Calculated properties

Compound	Space group	Functional	Result
SmCu2Sn2	P4/nmm	r²SCAN	electrons per atom (filled shells, Sm 5d) 2.3; band centre from the Fermi level (filled shells, Sm 5d) -2.27 eV; electrons per atom (filled shells, Cu 3d) 9.7; band centre from the Fermi level (filled shells, Cu 3d) -3.47 eV; electrons per atom (filled shells, Sn 5s) 1.4; band centre from the Fermi level (filled shells, Sn 5s) -7.84 eV
C24H38N6O4P2PdS4	P-1	r2SCAN+rVV10	electrons per atom (filled shells, S 3p) 4.4; band centre from the valence band top (filled shells, S 3p) -2.34 eV
Pb2OICl	Cmme, No. 67	r2SCAN+rVV10	electrons per atom (filled shells, Pb 6s) 1.9; band centre from the valence band top (filled shells, Pb 6s) -5.98 eV; electrons per atom (filled shells, Pb 6p) 1.2; band centre from the valence band top (filled shells, Pb 6p) -2.61 eV; electrons per atom (filled shells, O 2p) 4.9; band centre from the valence band top (filled shells, O 2p) -2.18 eV
pyrochlore Eu2Pt2O7	-	r²SCAN	electrons per atom (filled shells, O 2p) 4.8; band centre from the Fermi level (filled shells, O 2p) -3.64 eV
ScAgZnSn	Pmmm, No. 47	r²SCAN	electrons per atom (filled shells, Sn 5s) 1.6; band centre from the Fermi level (filled shells, Sn 5s) -7.58 eV; electrons per atom (filled shells, Sn 5p) 3.4; band centre from the Fermi level (filled shells, Sn 5p) -2.93 eV
Au2AgIn	Pmmn	r²SCAN	electrons per atom (filled shells, In 5p) 2.5; band centre from the Fermi level (filled shells, In 5p) -3.86 eV
Ca2Pt5Cu2In	P4/mbm	r²SCAN	electrons per atom (filled shells, Pt 5d) 9.2; band centre from the Fermi level (filled shells, Pt 5d) -3.05 eV; electrons per atom (filled shells, Cu 3d) 9.8; band centre from the Fermi level (filled shells, Cu 3d) -2.92 eV; electrons per atom (filled shells, In 5s) 1.3; band centre from the Fermi level (filled shells, In 5s) -6.11 eV
Mg5Pd6Sb	Cmmm, No. 65	r²SCAN	electrons per atom (filled shells, Pd 4d) 9.6; band centre from the Fermi level (filled shells, Pd 4d) -3.28 eV; electrons per atom (filled shells, Sb 5s) 1.6; band centre from the Fermi level (filled shells, Sb 5s) -10.32 eV; electrons per atom (filled shells, Sb 5p) 3.8; band centre from the Fermi level (filled shells, Sb 5p) -4.28 eV
Y2In2Al	P4/mbm, No. 127	r²SCAN	electrons per atom (filled shells, Y 4d) 2.0; band centre from the Fermi level (filled shells, Y 4d) -1.74 eV; electrons per atom (filled shells, In 5s) 1.1; band centre from the Fermi level (filled shells, In 5s) -6.04 eV; electrons per atom (filled shells, In 5p) 2.3; band centre from the Fermi level (filled shells, In 5p) -2.45 eV
Y3BS6	Cmc21, No. 36	r²SCAN	electrons per atom (filled shells, Y 4d) 1.7; electrons per atom (filled shells, B 2p) 2.2; electrons per atom (filled shells, S 3p) 4.7; band centre from the valence band top (filled shells, S 3p) -2.18 eV
Sc2Co3Sn	P63/mmc, No. 194	r²SCAN	electrons per atom (filled shells, Sc 3d) 1.9; band centre from the Fermi level (filled shells, Sc 3d) -2.07 eV; electrons per atom (filled shells, Co 3d) 7.8; band centre from the Fermi level (filled shells, Co 3d) -2.59 eV; electrons per atom (filled shells, Sn 5s) 1.4; band centre from the Fermi level (filled shells, Sn 5s) -8.56 eV
GdNHBr	P63mc, No. 186	r2SCAN+rVV10	electrons per atom (filled shells, Gd 5d) 1.4; band centre from the valence band top (filled shells, Gd 5d) -1.93 eV; electrons per atom (filled shells, Gd 4f) 7.1; band centre from the valence band top (filled shells, Gd 4f) -3.11 eV; electrons per atom (filled shells, N 2p) 4.2; band centre from the valence band top (filled shells, N 2p) -1.51 eV
MnZr4(PO4)6	R-3, No. 148	r2SCAN+U	electrons per atom (filled shells, O 2p) 5.0; band centre from the valence band top (filled shells, O 2p) -2.78 eV
TaVCr	Imma, No. 74	r²SCAN	electrons per atom (filled shells, Ta 5d) 4.0; band centre from the Fermi level (filled shells, Ta 5d) -2.04 eV; electrons per atom (filled shells, V 3d) 3.9; band centre from the Fermi level (filled shells, V 3d) -1.75 eV; electrons per atom (filled shells, Cr 3d) 5.2; band centre from the Fermi level (filled shells, Cr 3d) -1.82 eV
CmSiBO5	P31, No. 144	r²SCAN	electrons per atom (filled shells, Cm 6d) 1.1; band centre from the valence band top (filled shells, Cm 6d) -3.43 eV; electrons per atom (filled shells, Cm 5f) 7.1; band centre from the valence band top (filled shells, Cm 5f) -0.78 eV; electrons per atom (filled shells, Si 3p) 0.9; band centre from the valence band top (filled shells, Si 3p) -4.71 eV
Rb3ErSc2S6	C2/m, No. 12	r2SCAN+rVV10	electrons per atom (filled shells, Rb 4p) 6.0; band centre from the valence band top (filled shells, Rb 4p) -10.49 eV; electrons per atom (filled shells, Er 5d) 1.8; electrons per atom (filled shells, Sc 3d) 1.5; electrons per atom (filled shells, S 3p) 5.0; band centre from the valence band top (filled shells, S 3p) -1.70 eV